Simulation summary

Fe3Ti(PO4)6 in R3 by r2SCAN+U -> 2p orbital population per O atom (occupied states) 4.9, centroid of the occupied O 2p PDOS (EF = 0) -2.90 eV
Mn2RuIr in P4/mmm, no. 123 by r²SCAN -> 3d orbital population per Mn atom (occupied states) 5.6, centroid of the occupied Mn 3d PDOS (EF = 0) -2.86 eV, 4d orbital population per Ru atom (occupied states) 7.4, centroid of the occupied Ru 4d PDOS (EF = 0) -2.63 eV, 5d orbital population per Ir atom (occupied states) 8.0, centroid of the occupied Ir 5d PDOS (EF = 0) -3.32 eV
Zn2CoWO6 in R3 by r2SCAN+U -> 3d orbital population per Zn atom (occupied states) 9.9, DOS-weighted average of E − E_VBM over occupied Zn 3d states -4.98 eV, 3d orbital population per Co atom (occupied states) 7.2, DOS-weighted average of E − E_VBM over occupied Co 3d states -2.46 eV, 5d orbital population per W atom (occupied states) 3.0, DOS-weighted average of E − E_VBM over occupied W 5d states -5.08 eV
Mg2Pd9Sn in I4mm, no. 107 by r²SCAN -> 4d orbital population per Pd atom (occupied states) 9.4, centroid of the occupied Pd 4d PDOS (EF = 0) -2.57 eV, 5s orbital population per Sn atom (occupied states) 1.4, centroid of the occupied Sn 5s PDOS (EF = 0) -7.79 eV, 5p orbital population per Sn atom (occupied states) 2.4, centroid of the occupied Sn 5p PDOS (EF = 0) -4.24 eV
Ti3CrRu4 in P4/mmm, no. 123 by r²SCAN -> 3d orbital population per Ti atom (occupied states) 2.7, centroid of the occupied Ti 3d PDOS (EF = 0) -2.77 eV, 3d orbital population per Cr atom (occupied states) 4.8, centroid of the occupied Cr 3d PDOS (EF = 0) -2.43 eV, 4d orbital population per Ru atom (occupied states) 7.4, centroid of the occupied Ru 4d PDOS (EF = 0) -3.01 eV
YNi2Si in P63/mmc by r²SCAN -> 4d orbital population per Y atom (occupied states) 2.1, centroid of the occupied Y 4d PDOS (EF = 0) -2.64 eV, 3d orbital population per Ni atom (occupied states) 8.9, centroid of the occupied Ni 3d PDOS (EF = 0) -2.21 eV, 3p orbital population per Si atom (occupied states) 3.3, centroid of the occupied Si 3p PDOS (EF = 0) -3.72 eV
MnPt3Te8 in R-3m, no. 166 by r2SCAN+rVV10 -> 5p orbital population per Te atom (occupied states) 4.2, centroid of the occupied Te 5p PDOS (EF = 0) -3.29 eV
Zr4NiCuP2 in Pm, no. 6 by r²SCAN -> 4d orbital population per Zr atom (occupied states) 3.2, centroid of the occupied Zr 4d PDOS (EF = 0) -2.07 eV, 3d orbital population per Ni atom (occupied states) 8.8, centroid of the occupied Ni 3d PDOS (EF = 0) -2.34 eV, 3d orbital population per Cu atom (occupied states) 9.6, centroid of the occupied Cu 3d PDOS (EF = 0) -3.79 eV